DFT results

Within ωB97X-D3(BJ), gaseous GeCl3(Me-amd)⁺ (doublet, cation of: trichloro(N,N'-dimethylacetamidinato)germane) is found to have a smallest chlorine–germanium–nitrogen angle of 83 °, a widest angle at germanium between Ge–Cl and Ge–N bonds of 157 ° and a bond angle ∠(N–Ge–N) of 55 °.